First-principles data

sp²-hybridized amorphous BN, one HCl molecule | rev-vdW-DF2 on r2SCAN+rVV10 geometries (remark: not checked against measurements; the glass is a bond-switching model; for the intact gas, which may also react with the glass) | E_sol (most stable site, vs. free gas, < 0 if bound, median of 5 cells): -0.39 eV
densified amorphous SiO2, one HCl molecule | PBE0-D3(BJ) on r2SCAN+rVV10 geometries (remark: not checked against measurements; the glass is a bond-switching model; for the intact gas, which may also react with the glass) | E_sol (most stable site, vs. free gas, < 0 if bound, median of 5 cells): -0.03 eV